DFT results

compound  system  method  remark  log10 of the equilibrium fractional coverage by the intact molecule, ignoring reactions (250 °C)
amorphous SiO2 with 4.1×10¹⁴ OH/cm²  trichloro(cyclopentadienyl)hafnium adsorbed on a full inhibitor layer of (dimethylamino)trimethylsilane (bound by SiMe3(NMe2) + H* → SiC3H9* + C2H7N; 2.8 per nm²), 1.45 nm² cell, gas at 10 Pa  transition-state theory on rev-vdW-DF2//r2SCAN+rVV10  not checked against measurements; one patch of a glass that a learned potential made; the slab has a lower form; with estimated vibrations  -10.0